compound & symmetry & theory & result \\
\hline
calcioaravaipaite (Ca$_2$PbAlF$_9$) & - & r2SCAN+rVV10 & m$_h$* at 2° from [110] 2.0 m0; m$_h$* at 2° from [1$\bar{1}$0] 19 m0 \\
orthorhombic Ba$_2$MgBi$_2$ intermetallic & Ibam & r2SCAN+rVV10 & m*$_h$,∥c 0.35 m0; hole effective mass along [010] 0.43 m0; m$_h$* (∥ a) 1.1 m0 \\